* Cu2O(100) (native Cu oxide model, 5.6 bridging OH/nm²) vs. methylated a-SiO2 (SiOCH model, 2.8 Si-CH3/nm² and 1.4 OH/nm²), initial uptake of bis(ethylcyclopentadienyl)ruthenium after the inhibitor (dimethylamino)trimethylsilane (100 Pa; a full layer wherever it stays), precursor partial pressure 10 Pa: transition-state theory on HSE06-D3(BJ)//r2SCAN+rVV10 (no better than guessing on published processes) (remark: r2SCAN+rVV10 missed its lab check on sticking probabilities; first steps on ideal surfaces, not a film's selectivity; one patch of a glass that a learned potential made; the slab may have a lower form; this approach missed its lab check on selectivity; uptake on oxidised Cu is rough) log10(rate on oxidised Cu / rate on SiOCH) at 150 °C -10.0, log10(rate on oxidised Cu / rate on SiOCH) at 250 °C -8.2, log10(rate on oxidised Cu / rate on SiOCH) at 350 °C -6.6